Crystal & Symmetry & Method & Volume [Å³ per atom] \\
\hline
Ba3TaNbCrO9 & P3m1, No. 156 & DFT (r2SCAN) & 13 \\
K2LiAlP2 & Ibam & r²SCAN-L & 23 \\